DFT results

La2RhSn4 (space group Amm2), (110)-oriented surface, 8.1 Å film; PET-OMat-S (machine-learned potential); surface energy γ 0.8 J/m2
NiCuAl (space group Cmcm), (010) surface, 5.9 Å film; r2SCAN meta-GGA; surface energy γ 2.0 J/m2
MgYHgTl (space group F-43m), (110)-oriented surface, 10.2 Å film; r2SCAN meta-GGA (remark: doubtful: it includes the strain energy of another functional's geometry); surface energy γ 0.7 J/m2
L12 NbRu3, (311)-oriented surface, 5.8 Å film; PET-MAD-S 1.6 (machine-learned potential); surface energy γ 3.0 J/m2
Co2PtNi2Al5 (space group P4/mmm), (110)-oriented surface, 8.0 Å film; optB88-vdW (remark: doubtful: it includes the strain energy of another functional's geometry); surface energy γ 1.9 J/m2
BaMg2AuSi (space group I4mm), (100)-oriented surface, 6.8 Å film; r2SCAN meta-GGA; surface energy γ 0.9 J/m2
aluminium (Al) (space group I4/mmm), (110)-oriented surface, 4.0 Å film; PET-OMAD-S (machine-learned potential) (remark: doubtful); surface energy γ 1.1 J/m2 [experiment: Al (fcc, Fm-3m): mean surface energy 1.14 J/m²]
LuSeO3F (space group P21/m), (010)-oriented surface, 6.9 Å film; r2SCAN meta-GGA; surface energy γ 0.5 J/m2
Mg2Zr2Zn (space group I4/mmm), (101)-oriented surface, 9.3 Å film; r2SCAN+D3(BJ); surface energy γ 1.9 J/m2
Pt2AgB (space group R3m), (11-20) surface, 6.0 Å film; HSE06 hybrid DFT (remark: doubtful: it includes the strain energy of another functional's geometry); surface energy γ 1.3 J/m2
Ba2PdSn6 (space group P-3m1), (10-10)-oriented surface, 5.9 Å film; DFT (PBEsol); surface energy γ 0.5 J/m2
Nb5VW4 (space group P4/mmm), (101)-oriented surface, 12.5 Å film; HSE06 hybrid DFT (remark: doubtful: it includes the strain energy of another functional's geometry); surface energy γ 3.3 J/m2